Computed values

Compound  Space group  Theory  Result
Sr3Mn2P2F4  I4/mmm  r2SCAN meta-GGA  largest atomic magnetic moment 3.75 Bohr magnetons; μ$_{0M}$ 0.00 T; energy of the lowest non-ferromagnetic order relative to the ferromagnetic state -565 meV per magnetic atom
BrY  No. 11  r2SCAN+rVV10  largest atomic magnetic moment 0.13 Bohr magnetons; μ$_{0M}$ 0.06 T; abs(P(E$_{F}$)) 52 %; energy of the lowest non-ferromagnetic order relative to the ferromagnetic state 15 meV per magnetic atom